First-principles data

According to MACE-MPA-0 (machine-learned potential), gold (space group R-3m) (remark: without LO-TO splitting) has a highest optical phonon frequency at Γ of 114 cm⁻¹.

At the MACE-MPA-0 (machine-learned potential) level, NbSi4C4Sn (space group Imm2) (remark: without LO-TO splitting) shows a highest optical phonon frequency at Γ of 737 cm⁻¹.